Simulation summary

When Sn6SiC (P3m1, No. 156) (ε_biax = +1.5% in the (0001) plane) is calculated with HSE06 hybrid DFT, the theoretical band gap is 0.00 eV.
We ran r2SCAN meta-GGA on Ti4VMo3C4 (R3m, No. 160) and found that its theoretical band gap is 0.00 eV.